Simulation summary

## MnPtGeO$_{6}$ in #163
r2SCAN+U results
electrons per atom (filled shells, Mn 3d): 4.8
band centre from the valence band top (filled shells, Mn 3d): -4.81 eV
electrons per atom (filled shells, Pt 5d): 7.5
band centre from the valence band top (filled shells, Pt 5d): -4.25 eV
electrons per atom (filled shells, Ge 4s): 0.6
band centre from the valence band top (filled shells, Ge 4s): -8.39 eV

## C$_{12}$H$_{8}$Br$_{2}$CuN$_{4}$Se$_{2}$ in #2
r2SCAN+rVV10 results
electrons per atom (filled shells, H 1s): 0.7
band centre from the valence band top (filled shells, H 1s): -5.91 eV
electrons per atom (filled shells, Se 4p): 3.1
band centre from the valence band top (filled shells, Se 4p): -3.77 eV
electrons per atom (filled shells, Br 4p): 5.6
band centre from the valence band top (filled shells, Br 4p): -1.36 eV

## KUH$_{2}$Br$_{8}$ in #2
r2SCAN+rVV10 results
electrons per atom (filled shells, K 3p): 6.0
band centre from the valence band top (filled shells, K 3p): -12.41 eV
electrons per atom (filled shells, U 6d): 2.5
electrons per atom (filled shells, U 5f): 2.8
band centre from the valence band top (filled shells, U 5f): -0.86 eV
electrons per atom (filled shells, H 1s): 0.5

## Li$_{4}$MnSbO$_{6}$ in #5
r2SCAN+U results
electrons per atom (filled shells, Mn 3d): 4.9
band centre from the valence band top (filled shells, Mn 3d): -4.04 eV
electrons per atom (filled shells, Sb 5s): 0.7
band centre from the valence band top (filled shells, Sb 5s): -8.96 eV
electrons per atom (filled shells, Sb 5p): 1.1
band centre from the valence band top (filled shells, Sb 5p): -5.90 eV

## La$_{2}$CoPtGe$_{4}$ in #38
DFT-r2SCAN results
electrons per atom (filled shells, La 5d): 2.2
band centre from the Fermi level (filled shells, La 5d): -2.72 eV
electrons per atom (filled shells, La 4f): 0.2
band centre from the Fermi level (filled shells, La 4f): -1.83 eV
electrons per atom (filled shells, Co 3d): 7.9
band centre from the Fermi level (filled shells, Co 3d): -1.78 eV

## Pd$_{4}$As$_{3}$Se$_{5}$ in #146
DFT-r2SCAN results
electrons per atom (filled shells, Pd 4d): 9.0
band centre from the Fermi level (filled shells, Pd 4d): -3.71 eV
electrons per atom (filled shells, As 4s): 1.8
band centre from the Fermi level (filled shells, As 4s): -11.10 eV
electrons per atom (filled shells, As 4p): 3.2
band centre from the Fermi level (filled shells, As 4p): -3.99 eV

## C$_{15}$H$_{12}$N$_{4}$O in #2
r2SCAN+rVV10 results
electrons per atom (filled shells, N 2p): 3.3
band centre from the valence band top (filled shells, N 2p): -3.79 eV

## In3Ga in Fm-3m
DFT-r2SCAN results
electrons per atom (filled shells, In 5s): 1.3
band centre from the Fermi level (filled shells, In 5s): -4.51 eV
electrons per atom (filled shells, In 5p): 1.7
band centre from the Fermi level (filled shells, In 5p): -3.79 eV
electrons per atom (filled shells, Ga 4s): 1.5
band centre from the Fermi level (filled shells, Ga 4s): -4.91 eV

## CsLaSiO$_{4}$ in #11
DFT-r2SCAN results
electrons per atom (filled shells, Si 3p): 0.9
band centre from the valence band top (filled shells, Si 3p): -3.16 eV
electrons per atom (filled shells, O 2p): 5.0
band centre from the valence band top (filled shells, O 2p): -1.60 eV

## Ce$_{2}$Ni$_{5}$C$_{3}$ in #127
DFT-r2SCAN results
electrons per atom (filled shells, C 2p): 3.4
band centre from the Fermi level (filled shells, C 2p): -5.28 eV

## CmTiO3 in Pnma
r2SCAN+U results
electrons per atom (filled shells, O 2p): 4.9
band centre from the valence band top (filled shells, O 2p): -5.01 eV

## Nb$_{13}$In$_{2}$ in #2
DFT-r2SCAN results
electrons per atom (filled shells, Nb 4d): 4.2
band centre from the Fermi level (filled shells, Nb 4d): -1.71 eV
electrons per atom (filled shells, In 5s): 1.0
band centre from the Fermi level (filled shells, In 5s): -6.50 eV
electrons per atom (filled shells, In 5p): 2.3
band centre from the Fermi level (filled shells, In 5p): -2.73 eV

## apatite-type Ca$_{5}$V$_{3}$O$_{12}$Cl
DFT-r2SCAN results
electrons per atom (filled shells, V 3d): 3.0
band centre from the valence band top (filled shells, V 3d): -2.76 eV
electrons per atom (filled shells, O 2p): 5.0
band centre from the valence band top (filled shells, O 2p): -1.65 eV
electrons per atom (filled shells, Cl 3p): 5.8
band centre from the valence band top (filled shells, Cl 3p): -1.45 eV

## potassium nonachlorodimolybdate(III) in #176
r2SCAN+U+rVV10 results
electrons per atom (filled shells, K 3p): 6.0
band centre from the valence band top (filled shells, K 3p): -12.15 eV
electrons per atom (filled shells, Mo 4d): 4.6
band centre from the valence band top (filled shells, Mo 4d): -2.59 eV
electrons per atom (filled shells, Cl 3p): 5.5
band centre from the valence band top (filled shells, Cl 3p): -2.23 eV

## FeCo7 in P4/mmm
DFT-r2SCAN results
electrons per atom (filled shells, Fe 3d): 6.7
band centre from the Fermi level (filled shells, Fe 3d): -3.07 eV
electrons per atom (filled shells, Co 3d): 7.8
band centre from the Fermi level (filled shells, Co 3d): -2.85 eV

## YGeF$_{7}$ in #4
DFT-r2SCAN results
electrons per atom (filled shells, Y 4d): 0.9
band centre from the valence band top (filled shells, Y 4d): -2.47 eV
electrons per atom (filled shells, Ge 4s): 0.5
band centre from the valence band top (filled shells, Ge 4s): -6.93 eV
electrons per atom (filled shells, Ge 4p): 0.7
band centre from the valence band top (filled shells, Ge 4p): -4.19 eV

## MgCdSeS in #160
r2SCAN+rVV10 results
electrons per atom (filled shells, Cd 4d): 10
band centre from the valence band top (filled shells, Cd 4d): -7.78 eV
electrons per atom (filled shells, Se 4p): 5.3
band centre from the valence band top (filled shells, Se 4p): -1.93 eV
electrons per atom (filled shells, S 3p): 5.4
band centre from the valence band top (filled shells, S 3p): -2.48 eV

## Cu$_{3}$Ag in #123
DFT-r2SCAN results
electrons per atom (filled shells, Cu 3d): 9.8
band centre from the Fermi level (filled shells, Cu 3d): -2.85 eV
electrons per atom (filled shells, Ag 4d): 9.8
band centre from the Fermi level (filled shells, Ag 4d): -5.21 eV

## Ba8Sb in I4/mmm
DFT-r2SCAN results
electrons per atom (filled shells, Ba 5p): 6.0
band centre from the Fermi level (filled shells, Ba 5p): -14.75 eV
electrons per atom (filled shells, Sb 5s): 1.9
band centre from the Fermi level (filled shells, Sb 5s): -8.88 eV
electrons per atom (filled shells, Sb 5p): 4.9
band centre from the Fermi level (filled shells, Sb 5p): -2.13 eV

## Rb$_{2}$Pb$_{2}$Ti$_{2}$O$_{7}$ in #164
DFT-r2SCAN results
electrons per atom (filled shells, Ti 3d): 2.1
band centre from the valence band top (filled shells, Ti 3d): -2.40 eV
electrons per atom (filled shells, O 2p): 4.9
band centre from the valence band top (filled shells, O 2p): -1.73 eV

## Ti$_{2}$Cr$_{4}$Ge$_{3}$C$_{3}$ in #15
DFT-r2SCAN results
electrons per atom (filled shells, Ti 3d): 2.9
band centre from the Fermi level (filled shells, Ti 3d): -3.05 eV
electrons per atom (filled shells, Cr 3d): 5.0
band centre from the Fermi level (filled shells, Cr 3d): -2.82 eV
electrons per atom (filled shells, Ge 4s): 1.4
band centre from the Fermi level (filled shells, Ge 4s): -9.11 eV

## Ti$_{2}$PtAu in #123
DFT-r2SCAN results
electrons per atom (filled shells, Ti 3d): 2.9
band centre from the Fermi level (filled shells, Ti 3d): -1.93 eV
electrons per atom (filled shells, Pt 5d): 8.9
band centre from the Fermi level (filled shells, Pt 5d): -4.21 eV
electrons per atom (filled shells, Au 5d): 9.6
band centre from the Fermi level (filled shells, Au 5d): -5.36 eV

## Cs$_{2}$TlScS$_{4}$ in #70
r2SCAN+rVV10 results
electrons per atom (filled shells, S 3p): 4.8
band centre from the valence band top (filled shells, S 3p): -1.08 eV

## AgRuF$_{7}$ in #14
r2SCAN+rVV10 results
electrons per atom (filled shells, Ag 4d): 9.3
band centre from the valence band top (filled shells, Ag 4d): -2.19 eV
electrons per atom (filled shells, Ru 4d): 5.2
band centre from the valence band top (filled shells, Ru 4d): -4.59 eV
electrons per atom (filled shells, F 2p): 5.5
band centre from the valence band top (filled shells, F 2p): -3.47 eV

## MgO in P42/mnm
DFT-r2SCAN results
electrons per atom (filled shells, O 2p): 5.5
band centre from the valence band top (filled shells, O 2p): -1.13 eV

## beta-hafnium
DFT-r2SCAN results
electrons per atom (filled shells, Hf 5d): 3.1
band centre from the Fermi level (filled shells, Hf 5d): -1.31 eV

## BiZnO2F in P4mm
DFT-r2SCAN results
electrons per atom (filled shells, O 2p): 5.1
band centre from the valence band top (filled shells, O 2p): -3.31 eV
electrons per atom (filled shells, F 2p): 5.7
band centre from the valence band top (filled shells, F 2p): -4.25 eV

## CaPd7Bi2 in I4/mmm
DFT-r2SCAN results
electrons per atom (filled shells, Pd 4d): 9.4
band centre from the Fermi level (filled shells, Pd 4d): -2.69 eV
electrons per atom (filled shells, Bi 6s): 1.7
band centre from the Fermi level (filled shells, Bi 6s): -11.49 eV
electrons per atom (filled shells, Bi 6p): 3.1
band centre from the Fermi level (filled shells, Bi 6p): -3.75 eV

## La$_{4}$CuN in #59
DFT-r2SCAN results
electrons per atom (filled shells, N 2p): 3.8
band centre from the Fermi level (filled shells, N 2p): -3.22 eV

## Ag$_{4}$Au$_{2}$Sn in #12
DFT-r2SCAN results
electrons per atom (filled shells, Ag 4d): 9.9
band centre from the Fermi level (filled shells, Ag 4d): -4.86 eV
electrons per atom (filled shells, Au 5d): 9.8
band centre from the Fermi level (filled shells, Au 5d): -4.51 eV
electrons per atom (filled shells, Sn 5s): 1.6
band centre from the Fermi level (filled shells, Sn 5s): -7.85 eV

## Hg$_{3}$TeCl$_{4}$ in #61
r2SCAN+rVV10 results
electrons per atom (filled shells, Hg 5d): 9.9
band centre from the valence band top (filled shells, Hg 5d): -5.53 eV
electrons per atom (filled shells, Te 5s): 1.9
band centre from the valence band top (filled shells, Te 5s): -10.46 eV
electrons per atom (filled shells, Te 5p): 4.3
band centre from the valence band top (filled shells, Te 5p): -1.76 eV

## LaCe$_{2}$Cu$_{4}$Si$_{4}$ in #71
DFT-r2SCAN results
electrons per atom (filled shells, Ce 4f): 1.1
band centre from the Fermi level (filled shells, Ce 4f): -0.34 eV
electrons per atom (filled shells, Cu 3d): 9.7
band centre from the Fermi level (filled shells, Cu 3d): -3.51 eV
electrons per atom (filled shells, Si 3p): 3.2
band centre from the Fermi level (filled shells, Si 3p): -2.66 eV